Simulation summary

Crystal & Space group & System & experiment & Functional & Remark & Result \\
\hline
adsorbed layer of atomic bromine on MoSi$_2$(110) (tetragonal phase, Mo/Si-terminated) & - & 1.25 nm² cell & - & optB88-vdW//rev-vdW-DF2 & not checked against measurements; the surface itself rearranges & average formation energy per adsorbed species at 8.8 per square nanometre, relative to Br$_2$ in the gas phase -1.58 eV; average formation energy per adsorbed species at 9.6 per square nanometre, relative to Br$_2$ in the gas phase -1.51 eV; average formation energy per adsorbed species at 10.4 per square nanometre, relative to Br$_2$ in the gas phase -1.35 eV \\
clean p(2×2)-reconstructed Si(100) surface with asymmetric dimers & - & band of the symmetric Si-C stretch of CH3 bonded to Si (one mode per cell) at the reacting site after the step SiMe3(NMe2) → SiMe3* + NMe2*, 1.2 nm² cell & - & PBEsol & not checked against measurements; the product may have lower forms & infrared intensity I$_⊥$ (per cell, field perpendicular to the surface plane) 2.8 km/mol \\
α-cristobalite SiO2(101) with 4.9 OCH3 per nm² & - & recoil ejection of H from the surface, kick along the outward normal to the H atom, which has 1 H-C bond to the surface and is outermost, 1.63 nm² cell at 0 K & - & r2SCAN+rVV10 on r2SCAN geometries & not checked against measurements & neutral H removal energy at frozen geometry 4.66 eV \\
non-crystalline Al$_2$O$_3$ carrying 7.2 OH per nm² of surface & - & surface O atom (bonded to O and 2 Al; 2.3 Å below the adsorbate-free surface's top heavy atom) beside reacted F2 (split into 2 × F (on Al)), coverage 0.90 per nm² & - & HSE06 ΔSCF on r2SCAN+rVV10 geometries & its lab check passed, but had no case like this; one small patch, and a learned potential made the glass; the surface is metastable, as it has a lower form; other products may be lower; less sure, as electrons probably drifted into a level that the hole pulls down & BE(O 1s) relative to E$_{vac}$ of the surface prior to adsorption (single-line experimental calibration) 538.81 eV; binding energy offset of the oxygen 1s photoemission peak from the substrate's own peak 2.81 eV \\
Si(001)-2x1:Cl & - & reaction P(SiH3)3(g) + Cl* → P(SiH3)2* + SiH3Cl(g) (exchange with a surface group; the two bonds swap partners) at a surface Ge atom next to Si, 2.36 nm² cell & - & transition-state theory on ωB97M-V//r2SCAN+rVV10 with a CCSD(T) cluster correction & not checked against measurements & lg(r/s⁻¹) per free surface site, gas → TS, 1 Torr, 400 °C -6.0; lg(r/s⁻¹) per free surface site, gas → TS, 1 Torr, 600 °C -4.9; lg(r/s⁻¹) per free surface site, gas → TS, 1 Torr, 800 °C -4.2; lg(r/s⁻¹) per free surface site, gas → TS, 1 Torr, 1000 °C -3.7; log10 of the surface reaction rate constant in s⁻¹, starting from the adsorbed state, at 400 °C 2.7; log10 of the surface reaction rate constant in s⁻¹, starting from the adsorbed state, at 600 °C 4.2 \\
reaction MoCl$_5$(SH)(g) → MoCl$_4$(SH)(g) + Cl(g) & - & - & - & B2GP-PLYP-D3(BJ)//ωB97X-D3(BJ) & not checked against measurements & bond dissociation energy at 0 K 1.42 eV \\
H$_2$* + F* → HF* + H* on Mo(110) (10.7 F/nm² precoverage) & - & 1.12 nm² cell & - & harmonic transition-state theory on optB88-vdW//rev-vdW-DF2 & the same calculation in rev-vdW-DF2 missed its lab check on clean surfaces' barriers; an adsorbed state may be short-lived; the layer has a lower arrangement that the search missed & log10 of the backward rate constant in site⁻¹ s⁻¹ at 300 °C and unit coverages 7.9 \\
gaseous FeF(CO)2⁻ & - & triplet, anion of: dicarbonylfluoroiron & - & ωB97M-V//ωB97X-D3(BJ) & the singlet is spin-contaminated, so the true gap may differ much; spin-contaminated & singlet–triplet electronic energy gap (E$_S$ − E$_T$) 0.54 eV \\
the gas-phase dissociative electron attachment e⁻ + GeClBr3 → GeClBr2 + Br⁻ & - & - & - & B2GP-PLYP-D3(BJ)//ωB97X-D3(BJ) & not checked against measurements & thermodynamic energy threshold E$_{thr}$ at 0 K -0.13 eV \\
wet-etch step in which HF in water breaks the Ge-O bond of the GeO$_2$ cluster model Ge(OH)$_3$-OGe(OH)$_3$ & - & 3 further explicit waters, etchant at 1 mol/L, associative path & - & r2SCAN-D4/SMD//B3LYP-D4 & this method missed its lab check & Gibbs free energy of activation ΔG‡ at 25 °C for the greatest climb from the reactants or any previously reached minimum 22.2 kJ mol⁻¹; log10 of the reaction rate per bond in 1/s from the Eyring equation at 25 °C with 1 M etchant 8.9 \\
GeSi$_3$ & P$\bar{4}$m2 & Pd$_{\mathrm{Ge}}$, an ordered alloy & - & HSE06 & this method missed its lab check & upper limit of the stable charge-state range 1 e \\
rutile tin dioxide & P4$_2$/mnm & Mg$_{\mathrm{Sn}}$, charge -2, atom: Sn with 6 O at 2.01 to 2.11 Å, 3.1 Å from the defect & - & HSE06 ΔSCF on r2SCAN geometries & such values missed their lab check, which had only other elements & Sn 3d core-level shift (CLS) referenced to the ideal bulk crystal -0.96 eV \\
RuH(PF$_3$)$_4$* → RuH(PF$_3$)$_3$* + PF$_3$* on Al-terminated RuAl(100) & - & - & - & harmonic transition-state theory on optB88-vdW//rev-vdW-DF2 & the same calculation in rev-vdW-DF2 missed its lab check on barriers & log10 of the forward rate constant in s⁻¹ at 200 °C 1.9; log10 of the forward rate constant in s⁻¹ at 300 °C 3.9; log10 of the forward rate constant in s⁻¹ at 400 °C 5.2 \\
the Σ21 (4-21)[11-2] symmetric tilt grain boundary in bcc W & - & - & - & r2SCAN & not checked against measurements & work of separation relative to the crystal's relaxed free surfaces 5.09 J m-2; bulk cleavage energy on the grain boundary planes 7.94 J m-2 \\
amorphous InGaZnO4 & - & O atom (bonded to 1 In, 1 Ga and 1 Zn at 1.81 to 2.10 Å), defect-free, quenched sample 7 & - & LAK on r2SCAN geometries & such values missed their lab check; a learned potential made the glass; the sign means little, as η is near 1 & ¹⁷O quadrupole coupling constant (C_Q) -3.07 MHz \\
a (110) superlattice of rutile TiO2 and ZrO2 & - & 1 and 1 cation planes in turn, stress-free, space group Pc, the ideal rutile cell's axes a ≤ b, single domain at 0 K and fixed strain & - & LDA & the same calculation in r2SCAN+rVV10 missed its lab check; the cell is polar, so this may be a frozen ferroelectric's response; undoped rutile TiO2 comes out much too soft & mean static dielectric constant ε$_0$ 79.2; static ε$_r$ normal to the layers 52.8; static relative permittivity along the a axis 43.1; static dielectric tensor component ε$_{bb}$ 43.1; static dielectric tensor component ε$_{cc}$ 152 \\
gaseous TaCl4(OH)⁺ & - & doublet, cation of: tetrachloro(hydroxo)tantalum & - & ωB97X-D3(BJ) & - & highest Cl Hirshfeld spin population 0.55; Hirshfeld spin population on the hydroxo ligand 0.00 \\
Sn–O bond cleavage in the tin silicate cluster model Sn(OH)$_3$–OSi(OH)$_3$ by HF with H$_3$O⁺ in aqueous solution & - & 3 further explicit waters, etchant at 1 mol/L, its parts already together, a path on which the metal first binds the new group & - & ωB97M-V/SMD//B3LYP-D4 & this method missed its lab check; the change with temperature is unreliable; the metal has fewer neighbors than in many solids, so may react far more easily than its film; the metal may hold too few waters; ωB97M-V's barriers on metals are below measured ones; forms with a further bridge, which can be much lower, were left out & Gibbs free energy of activation ΔG‡ at 80 °C for the greatest climb from the reactants or any previously reached minimum 72.9 kJ mol⁻¹; log10 of the Eyring rate constant per bond (s⁻¹) at 80 °C and 1 M preassociated etchant 2.1 \\
an extra Co atom in organosilicate glass (SiCOH) with one methyl group to each Si & - & charge 0, mean over cells' lowest sites & - & r2SCAN & the glass is a bond-switching model & atoms-in-molecules (AIM) charge on Co 0.84 e; total magnetisation 2.3 μB \\
vitreous AlN & - & one Ar atom, at one cell's lowest site, centred 2.49 Å from the nearest atom of the undisturbed glass, closest contact Ar to Al 2.58 Å & - & r2SCAN+rVV10 & not checked against measurements; a learned potential made the glass & solution energy (relative to the free gas, negative if bound) 1.63 eV; ZPE term in the dissolution energy 0.04 eV \\
reaction [Sr(H$_2$O)$_9$]²⁺ + C$_4$H$_4$O$_6$²⁻ ⇌ [Sr(C$_4$H$_4$O$_6$)(H$_2$O)$_7$] + 2 H$_2$O in aqueous solution & - & ligand, in any protonation state: L-tartrate & - & r2SCAN-D4/SMD//B3LYP-D4 with no outer waters & the same calculation in ωB97M-V/SMD missed its lab check; the method's mean absolute error on like measurements is 8.8 log units & log₁₀ K$_{bind}$ (25 °C) 3.6 \\
gallium arsenide (GaAs) & F$\bar{4}$3m & As recoil, bonded to 4 Ga, 144-atom cell at 0 K, kicked about 3° off [100], 52° from pointing at a bonded neighbour, on a line that passes 1.9 Å from the Ga atom 4.3 Å ahead, one trajectory after a recoil of 13.1 eV & - & r2SCAN molecular dynamics & - & ΔE$_{pot}$ at 6.91 fs (relative to the pristine crystal) 0.87 eV; ΔE$_{pot}$ at 8.92 fs (relative to the pristine crystal) 1.38 eV; ΔE$_{pot}$ at 13.07 fs (relative to the pristine crystal) 2.59 eV; ΔE$_{pot}$ at 19.82 fs (relative to the pristine crystal) 4.32 eV; ΔE$_{pot}$ at 27.38 fs (relative to the pristine crystal) 5.33 eV; ΔE$_{pot}$ at 41.83 fs (relative to the pristine crystal) 6.40 eV \\
gaseous NFCl & - & name: chlorofluoronitrogen & - & r2SCAN-D4//ωB97X-D3(BJ) & not checked against measurements; a ground state's spin is unsure & adiabatic electron affinity (anion is a weakly bound complex of fragments) 1.65 eV; vertical detachment energy (VDE) of the anion as a loosely bound fragment complex 3.58 eV \\
the aqueous oxidation of the Ge-Sn bond of GeF3-SnH3 (a cluster model of GeSn) by HO2⁻ & - & 3 further explicit waters, etchant at 1 mol/L & - & ωB97M-V/C-PCM//B3LYP-D4 & this method missed its lab check & free energy of the pre-reaction complex with respect to the isolated reactants at 25 °C 76.9 kJ mol⁻¹; Gibbs free energy change from the separated reactants to the product complex at 25 °C -437.5 kJ mol⁻¹ \\
clean (100) surface of TiN & - & MoO2Cl2 adsorbed on a full inhibitor layer of benzenethiol (bound by PhSH → C6H5S* + ½ H2; 2.8 per nm²), 1.78 nm² cell, gas at 10 Pa & - & transition-state theory on r2SCAN+rVV10 & not checked against measurements; with estimated vibrations & lg θ$_{eq}$ for molecular adsorption at 400 °C, with no reactions considered -3.8 \\
zinc-blende InP & F-43m & Be on In's site & InP (F-43m): defect level above the valence band 41 meV (for Be, acceptor), defect level above the valence band 41 meV (for Be, acceptor, cation site, photoluminescence) & DD-RSH-CAM + a hydrogenic model with r2SCAN's band mass & this method missed its lab check & (0/1-) charge transition level above the VBM 0.04 eV; (0/1-) charge transition level below the CBM 1.41 eV \\
a shorted capacitor of wurtzite Al0.67Sc0.33N (0001) between Pt(111) electrodes & - & 16 cation planes thick, ordered alloy with zigzag chains of the rarer cation, fcc Pt strained to fit the film, abrupt single-domain model, planes counted from the interface that the polarization points away from & - & r2SCAN+rVV10 & not checked against measurements & g(E$_F$) for cation layer 1 0.022 per eV per cation; g(E$_F$) for cation layer 2 0.0027 per eV per cation; g(E$_F$) for cation layer 3 0.00033 per eV per cation; g(E$_F$) for cation layer 4 5.2e-05 per eV per cation; g(E$_F$) for cation layer 5 6.8e-06 per eV per cation; g(E$_F$) for cation layer 6 1.2e-06 per eV per cation \\
the transition state of the gas-phase oxidative addition NbCp(CO)3 + NH3 → NbH(NH2)Cp(CO)3 & - & singlet path & - & ωB97X-D3(BJ) & - & magnitude of the imaginary vibrational frequency 1231 cm⁻¹; Hirshfeld charge of the first reactant fragment 0.16 e \\
gaseous GeFCl3 & - & name: trichlorofluorogermane & - & ωB97X-D3(BJ) & - & internuclear separation R(Ge–F) 1.713 angstrom; r(Ge-Cl) (center to ligand) 2.100 angstrom; Cl–Ge–Cl angle 111 °; chlorine–germanium–fluorine angle 108 ° \\
an isolated pair of neutral B and Bi atoms & - & lowest electronic state found, spin-unrestricted & - & scalar-relativistic CCSD(T) & unlike r2SCAN's & number of unpaired electrons (n$_α$ − n$_β$) at r = 1.8 Å 0.00 \\
unsupported (112) nanosheet comprising 8 cationic layers of t-HfO$_2$ (P42/nmc) & - & indexed on a 3.6 × 3.6 × 5.2 Å cell, bare & - & r2SCAN+rVV10 & the same calculation in HSE06 missed its lab check; it may have no barrier to the lower form; only metastable; the k-mesh can miss a band edge & IE from the bulk valence band edge (higher-E$_{vac}$ face) 6.27 eV; ionisation potential from the bulk valence band maximum at the lower-vacuum-level face 6.25 eV \\
magnesium oxide (MgO) & - & C$_{\mathrm{O}}$, charge +2, spin 1, about C2v symmetry, nucleus: O with 1 C at 1.39 Å and 4 Mg at 1.96 to 2.38 Å, 1.39 Å from the atom with the most spin & - & r2SCAN on HSE06 geometries & this charge is never the stable one & electric quadrupole interaction constant eQV_zz/h of O-17 -8.16 MHz; site spin magnetisation (Voronoi-cell integration) 0.256 electrons \\